[r2SCAN] glassy InGaZnO4, In atom (bonded to 6 O; 3.37 Å from the defect) at an O vacancy (charge +2; the missing O was bonded to 1 In, 1 Ga and 1 Zn; nearest metals In at 2.1 Å, Ga at 2.3 Å, Zn at 2.4 Å, In at 3.0 Å and In at 3.4 Å) (remark: not checked against measurements; a learned potential made the glass; without the cell's charged background, about 0.2 eV higher per unit of positive charge; with the core hole its sign may differ): initial-state In 1s core-level shift (CLS) from the mean In binding energy in the defect-free film = 0.06 eV, initial-state In 1s core-level binding energy shift relative to the same atom in the defect-free structure = 0.25 eV